MgFeP [Pnma] was studied in DFT (r2SCAN), where its Vzz at the Mg nucleus equals -0.93 ×10²¹ V/m², its ηQ(Mg) equals 0.37, its unsigned quadrupole coupling constant (QCC) of Mg equals 4.47 MHz, its frequency of the uppermost Mg NQR line equals 1.31 MHz, its Vzz at the Fe nucleus equals -1.59 ×10²¹ V/m² and its ηQ(Fe) equals 0.33.
Within DFT (r2SCAN), CoRuAl2 [Fm-3m] is found to have a mean atoms-in-molecules (AIM) charge on Co of -1.22 e, a mean atoms-in-molecules (AIM) charge on Ru of -2.85 e and a mean atoms-in-molecules (AIM) charge on Al of 2.04 e.
Within r²SCAN+rVV10, the 121Sb nuclear gamma resonance (NGR) spectrum of HgSn3SbAs [P21/m] is found to have a chemical isomer shift of antimony with respect to InSb of -1.84 mm/s, a Sb quadrupole interaction eQV_zz of -2.64 mm/s, a Vzz at the Sb nucleus of 6.03 ×10²¹ V/m² and a ηQ(Sb) of 0.96.
Within DFT (r2SCAN), CuVO3F [P-1] is found to have an effective mass of holes at an angle of 14° to [110] of 2.1 mₑ, an effective mass of holes at an angle of 8° to [10−1] of 12 mₑ and an effective mass of holes at an angle of 9° to [1−11] of 19 mₑ.
Within hybrid DFT (HSE06), manganese(II) tetrafluoroborate (Mn(BF4)2) [Pnma] is found to have a calculated direct band gap of 7.84 eV.
Within DFT (r2SCAN), Ca2Rh4PtSb3 [P-4m2] is found to have a V/N of 20 Å^3/atom.
Within r²SCAN+rVV10, C44H22F4N4 [P-1] is found to have a me* at 2° from a of 0.94 mₑ, an electron effective mass at 5° from the normal to the ab plane of 4.5 mₑ and an electron effective mass at 5° from the b axis of 38 mₑ.
Within DFT (r2SCAN), La3Pd [Pnma] is found to have a plasma frequency of 1.99 eV, a root mean square (RMS) electron velocity on the Fermi surface of 2.27 ×10⁵ m/s, a ρλ of 30.2 ×10⁻¹⁶ Ω m², a ħω_p,min of 1.89 eV, a largest principal value of ωp of 2.07 eV and a ρλ product along the best axis of 28.5 ×10⁻¹⁶ Ω m².
Zr2ZnSb [P21/m] was studied in DFT (r2SCAN), where its density of states at the Fermi level equals 0.49 per eV per atom.
CdFeF5 [C2/c] was studied in r²SCAN+U, where its calculated bandgap energy equals 3.3 eV.
C8H15N5O8 [P-1] was studied in r²SCAN+rVV10, where its V/N equals 8 Å^3/atom.
Within hybrid DFT (HSE06), BaNiIO6 [P312] is found to have a calculated direct band gap of 2.32 eV and a calculated Eg (with SOC) of 2.18 eV.
NH4GdP4O12 [C2/c] was studied in DFT (r2SCAN), where its volume scaling exponent of the magnetic moment equals 0.00 and its K equals 37.0 GPa.
Na3Ba2NpSe6 [C2/m] was studied in r²SCAN+rVV10, where its V/N equals 29 Å^3/atom.
BaNbF7 [P21/m] was studied in DFT (r2SCAN), where its Bader volume averaged over Ba sites equals 23.4 Å3, its Bader volume averaged over Nb sites equals 8.5 Å3 and its Bader volume averaged over F sites equals 14.1 Å3.
Within r²SCAN+U, Rb2FeF5 [Pnma] is found to have a net spin moment of 0.0 μ_B/atom.